Simulation summary

When the neutral nickel vacancy (V_{Ni}) (site 4 of 5) in Pt₃Ni₅Si₈ (space group Pm, monoclinic) (32-atom host supercell, chemical potentials taken from the elemental phases) is calculated with GGA-PBE, the formation enthalpy is 1.78 eV.
When Al₆PSb₂As₃ (space group Pm, monoclinic) is calculated with r²SCAN (remark: doubtful), the electron effective mass is 0.23 m_0.
We ran r²SCAN on Ga₂NAs (space group P3m1, trigonal) and found that its electronic density of states near the Fermi level (within about 0.4 eV) is 0.106 states/eV per atom.
When neutral antisite mercury on the selenium sublattice (Hg_{Se}) in Cd₂HgSeTe₂ (space group P3m1, trigonal) (supercell of 24 atoms) is calculated with HSEsol, the calculated largest E_g near the Fermi energy is 0.345 eV and the calculated E_gap (HOMO-LUMO) is 0.059 eV.
We ran GGA-PBEsol on a (112̄0)-oriented surface of MgCdZnO₃ (space group P3m1, trigonal) (4.6-Å-thick slab) and found that its calculated E_g is 1.17 eV.
We ran DFT-LDA on a (110)-oriented surface of AlTaO₄ (space group I4₁md, tetragonal) (4.6-Å-thick slab) (remark: doubtful: it includes the strain energy of another functional's geometry) and found that its surface energy is 1.42 J/m2.
When magnesium substituting for arsenic (Mg_{As}) (next to 6 Te) in As₂Te₃ (space group C2/m, monoclinic) (1/12 substitution) is calculated with PBE+D3(BJ), the calculated E_gap (HOMO-LUMO) is 0.000 eV.
When Ti4C3N (space group Pm-3m) is calculated with GGA-PBEsol, the K_0 is 278 GPa.
When a neutral Si vacancy (site 5 of 8) in SnGe3Si8 (space group P1) (24-atom cell, from the pure elements) is calculated with MACE-MPA-0 (machine-learned potential), the formation enthalpy is 1.37 eV.
When a (112̄0)-oriented surface of PtCoO₂ delafossite (8.4-Å-thick slab) is calculated with GGA-PBEsol, the ⟨d_NN⟩ is 1.889 Å, the extent of the slab's atomic coordinates along the surface normal is 6.998 Å and the closest atom–atom distance is 1.837 Å.
We ran GGA-PBE on F substituting for O (next to 1 Si) in MoSiO4 (space group Cmmm) (12.5% F) (remark: doubtful: the cells may differ in a second way, such as a distortion that only some of them made, so their differences needn't come from the stated change) and found that its electronic density of states near the Fermi level (within about 0.4 eV) is 0.235 states/eV per atom.
When substitutional tantalum (Ta_{Mo}) in Mo (1/32 substitution) is calculated with GGA-PBE (remark: doubtful), the ΔE_sub is -0.54 eV.
When nitrogen substituting for carbon (N_{C}) (site 4 of 4) in Sn₂Si₃C₄Ge (space group Cm, monoclinic) (1/12 substitution) is calculated with DFT-LDA, the electronic density of states near the Fermi level (within about 0.4 eV) is 0.155 states/eV per atom.
We ran PBE+D3(BJ) on HfZrS4 (space group C2/m) and found that its atomic volume is 21.7 Å³/atom.
We ran PBE+D3(BJ) on the neutral silicon vacancy (V_{Si}) (site 3 of 8) in GeSi₈C₃ (space group P3m1, trigonal) (36-atom host supercell, chemical potentials taken from the elemental phases) (remark: doubtful: it includes the strain energy of another functional's geometry) and found that its formation enthalpy is -0.37 eV.
We ran GGA-PBE on a (100)-oriented surface of ZrTiN (space group Pmn2₁, orthorhombic) (4.8-Å-thick slab) and found that its electron work function is 3.37 eV.
When a (001)-oriented surface of neighborite (NaMgF₃) (10.7-Å-thick slab) is calculated with HSE06@PBE, the calculated minimum direct band gap is 8.161 eV.
When a neutral Al vacancy (next to 2 As and 2 Sb) in InGa4Al3Sb6As2 (space group Pm) (32-atom cell, from the pure elements) is calculated with DFT-LDA (remark: doubtful: it includes the strain energy of another functional's geometry), the formation enthalpy is 2.58 eV.
We ran GGA-PBEsol on neutral antisite chlorine on the gold sublattice (Cl_{Au}) (4-fold site) in mixed-valence perovskite CsAuCl₃ (supercell of 30 atoms) and found that its calculated largest E_g near the Fermi energy is 1.389 eV and its calculated E_gap (HOMO-LUMO) is 0.172 eV.
When a sheet of MgTiO3 is calculated with r²SCAN, the CBM depth below vacuum is 1.44 eV.
When a (101̄0)-oriented surface of V₂C (space group P3̄m1, trigonal) (5.0-Å-thick slab) is calculated with GGA-PBE, the calculated E_g is 0.00 eV. As measured, bulk VC0.5 (alloy, orthorhombic, Pbcn) has a band gap of 0 eV (a metal, no gap).
We ran GGA-PBEsol on S substituting for Se (next to 3 Mo) in TaMoSe4 (space group P-6m2) (1 in 16) (remark: doubtful: it includes the strain energy of another functional's geometry) and found that its ΔE_sub is -0.30 eV.
We ran GGA-PBE on a (100)-oriented surface of ordered W₀.₅Mo₀.₅Si₂ (space group C2/m, monoclinic) (8.1-Å-thick slab) and found that its surface energy is 2.28 J/m2.
We ran BLYP on a (110)-oriented surface of YScN₂ (space group P4/mmm, tetragonal) (11.8-Å-thick slab) and found that its CBM depth below vacuum is 2.81 eV.